First-principles data

Within isotropic Eliashberg theory in PBEsol, with spin-orbit coupling, rhombohedral InPb (space group R-3m) is found to have a superconducting critical temperature T<sub>c</sub> (isotropic Migdal–Eliashberg, SOC included) of 5.3 K.
LiPdTl2 (space group Fm-3m) was studied in isotropic Eliashberg theory in PBEsol, with spin-orbit coupling, where its superconducting critical temperature T<sub>c</sub> (isotropic Migdal–Eliashberg, SOC included) equals 1.2 K.
rock-salt TaC (space group Fm-3m) was studied in isotropic Eliashberg theory in PBEsol, with spin-orbit coupling, where its superconducting critical temperature T<sub>c</sub> (isotropic Migdal–Eliashberg, SOC included) equals 7.9 K.
Within isotropic Eliashberg theory in PBEsol, with spin-orbit coupling, Heusler LiIrGa<sub>2</sub> is found to have a superconducting critical temperature T<sub>c</sub> (isotropic Migdal–Eliashberg, SOC included) of 3.8 K.
hexagonal BaPtAs (space group P-6m2) was studied in isotropic Eliashberg theory in PBEsol, with spin-orbit coupling, where its superconducting critical temperature T<sub>c</sub> (isotropic Migdal–Eliashberg, SOC included) equals 5.4 K.